Computed values

compound  space group  case  lab value  theory  remark  mean electron effective mass [m_e]
rhombohedral scandium aluminum nitride (ScAlN2)  #166  [11-20] axis strained uniaxially by +2%  -  DFT (PBEsol)  doubtful  0.36
Sr2AlNbO6  P4/mmm  -  -  DFT (LDA)  -  0.39
Cd3SeTe2  I-4m2  -1.2% uniaxial strain along [100]  -  DFT (PBEsol)  -  0.05
cubic copper oxide (Cu2O)  #224  -  electron mass 0.99 m_e (cuprite, polaron mass, before polaron correction)  DFT (LDA)  -  0.96
orthorhombic lithium gold sulfide (LiAuS2)  #58  -  -  DFT (PBEsol)  -  0.80
trigonal CdZn2S2Se  #156  biaxially strained by +1.2% in the (0001) plane  -  PBE+D3(BJ)  -  0.13
rhombohedral scandium lutetium aluminum oxide (ScLuAl2O6)  #146  -  -  DFT (PBE)  -  3.30
orthorhombic barium lead titanium oxide (BaPbTi2O6)  #25  biaxially strained by +1.6% in the (010) plane  -  DFT (PBE)  doubtful: it relaxed to a cell whose proportions differ from the given one's by over 8%  0.89
defect chalcopyrite HgGa2S4  #82  [001] axis strained uniaxially by +1%  -  SCAN  -  0.21
tetragonal Hf2GeSiO8  #119  applied [110]–[001] shear of +4.5%  -  DFT (PBEsol)  -  0.56
orthorhombic calcium zirconium tin oxide (Ca2ZrSnO6)  #38  -  -  LAK  -  0.43
Ga4HfGeSi2O14  Cm  -  -  rSCAN  -  0.38
cubic Ba2BiTaO6  Fm-3m  -  -  DFT (PBE)  -  0.68
ScHf2TaO8  I-4  -  -  DFT (PBEsol)  -  1.70
tetragonal K2Ge2Cl3Br3  #115  -  -  DFT (PBEsol)  doubtful: the gap is so narrow that the bands may be inverted  0.07
tetragonal sodium lithium fluoride (Na2Li3F5)  #139  biaxially strained by +3% in the (001) plane, cell otherwise fixed  -  DFT (PBEsol)  -  0.77